DFT results

[PBEsol on r2SCAN geometries] initially adsorbate-free p(2×2) asymmetric-dimer Si(100) slab with F added at an areal density of 13.5 nm⁻², one impact of a neutral 50 eV Ar atom, impinging along the normal, 0.1 Å off the middle of the widest gap between top atoms, lateral distances 1.44 Å to F sitting 0.5 Å below the top and 0.89 Å to Si sitting 3.5 Å below the top, 0 K slab, when the force on the projectile peaks (remark: not checked against measurements; one trajectory, not a mean): potential energy (relative to the slab at rest and the projectile far away) = 22.81 eV